{"compound": "β-Si₃N₄(0001) surface terminated with 6.0 NH₂ and 6.0 NH per nm²", "system": "band of the twist of CH2 bonded to two C (mixed with the bend of NH bonded to two Si; the lower in wavenumber of 2 such; one mode per cell) at the reacting site after the step Ru(chd)(CO)3 → Ru(chd)(CO)2* + CO (chd = 1,3-cyclohexadiene), A_cell = 1.5 nm²", "method": "r2SCAN+rVV10", "remark": "not checked against measurements; the product may have lower forms", "out-of-plane IR intensity per cell [km/mol]": 2.0}
{"compound": "a-SiO₂ (4.1 OH/nm²)", "system": "band of the C-C stretch of CH3 bonded to C (the lower in wavenumber of 2 such; 2 modes per cell) at the reacting site after the step O-H* + SiMe3(NEt2) → O-SiMe2(NEt2)* + CH4, A_cell = 1.5 nm²", "method": "r2SCAN+rVV10", "remark": "not checked against measurements; one small patch, and a learned potential made the glass; the product may have lower forms", "out-of-plane IR intensity per cell [km/mol]": 5.3}
{"compound": "hydroxylated α-Al2O3(0001), with 15.3 bridging OH per nm²", "system": "band of the O-H stretch of hydrogen-bonded OH bonded to two Al (2 modes per cell) at the reacting site before the step O-H* + RuCp2 → O-Ru(C5H5)* + CpH, 1.4 nm² cell", "method": "DFT (PBEsol)", "remark": "not checked against measurements", "out-of-plane IR intensity per cell [km/mol]": 0.4}
{"compound": "amorphous InGaZnO4 with 6.9 OH per nm²", "system": "band of the antisymmetric Si-C stretch of CH3 bonded to Si (mixed with the rock of CH3 bonded to Si; 2 modes per cell) at the reacting site after the step O-H* + SiMe3(NMe2) → O-SiMe3* + HNMe2, 1.2 nm² cell", "method": "DFT (PBEsol)", "remark": "not checked against measurements; one small patch, and a learned potential made the glass; the product may have lower forms; rough, from few k-points", "total in-plane IR intensity per cell (both components added) [km/mol]": 1.4}
{"compound": "clean AlAs (110)", "system": "band of the rock of CH3 bonded to C (mixed with the C-C stretch of CH3 bonded to C; the 3rd highest in wavenumber of 3 such; 3 modes per cell) at the reacting site after the step AsH2C(CH3)3(g) → AsHC(CH3)3* + H* (at two bonded surface atoms (bare Al and bare As)), A_cell = 1.4 nm²", "method": "r2SCAN+rVV10", "remark": "not checked against measurements; the product may have lower forms", "out-of-plane IR intensity per cell [km/mol]": 0.2}
{"compound": "clean Mo(110)", "system": "band of the Mo-C stretch of CH3 bonded to Mo and Si (mixed with the skeletal bend at Si bonded to three C and three Mo; one mode per cell) at the reacting site before the step F* + SiMe3* → SiMe3F (earlier: SiMe3F dissociates at its bond to F), A_cell = 1.1 nm²", "method": "r2SCAN+rVV10", "remark": "not checked against measurements", "out-of-plane IR intensity per cell [km/mol]": 5.7}
{"compound": "H-saturated Si(100)-2×1 (two H per dimer, one on each Si)", "system": "band of the bend of SiH bonded to three Si (10 modes per cell) at the reacting site before the step Si-H* + Ir(acac)3 → Si-Ir(acac)2* + Hacac, A_cell = 1.2 nm²", "method": "r2SCAN+rVV10", "remark": "not checked against measurements", "out-of-plane IR intensity per cell [km/mol]": 1.1}
{"compound": "clean Ru(0001)", "system": "band of the skeletal bend at N bonded to two C, Ru and Ti (2 modes per cell) at the reacting site after the step Ti(NMe2)4 → Ti(NMe2)3* + NMe2*, A_cell = 1.0 nm²", "method": "DFT (PBEsol)", "remark": "not checked against measurements; the product may have lower forms", "out-of-plane IR intensity per cell [km/mol]": 0.3}
{"compound": "hydroxylated m-HfO₂(1̄11) with 2.3 terminal and 2.3 bridging OH groups per nm²", "system": "band of the Hf-O stretch of OH bonded to Hf (mixed with the torsion of OH bonded to Hf; one mode per cell) at the reacting site before the step O-H* + AlEt3 → O-AlEt2* + C2H6, A_cell = 1.3 nm²", "method": "r2SCAN+rVV10", "remark": "not checked against measurements", "out-of-plane IR intensity per cell [km/mol]": 1.4}
{"compound": "GaN(101̄0) fully covered with Ga–NH₂ and N–H groups (one adsorbate per top-layer Ga or N)", "system": "band of the scissor of NH2 bonded to Ga (4 modes per cell) at the reacting site before the step N-H* + HfCl4 → N-HfCl3* + HCl, A_cell = 1.0 nm²", "method": "DFT (PBEsol)", "remark": "not checked against measurements", "out-of-plane IR intensity per cell [km/mol]": 38}